Calculated properties

Crystal; Symmetry; System; Method; Remark; Migration barrier for diffusion in three dimensions (without zero-point energy) [eV]; Migration barrier for diffusion in three dimensions (with zero-point energy from r2SCAN) [eV]
WC; P-6m2, no. 187; Br hopping between interstitial positions, host C pushed off its site and replaced by Br in the relaxed initial state; PBEsol on rescaled r2SCAN geometries; "not checked against measurements; the small cell strains the interstitial, raising its energy; the small cell strains the saddle, raising its energy; a lower path may have been missed"; 6.35; 6.34